1. Pb3Sn2S3Se2 (Cm, No. 8), point defect Sb(Se) (next to 6 Pb), 1 in every 6 substituted: r2SCAN average bond length at the dopant site (6 nearest neighbors) 3.095 Å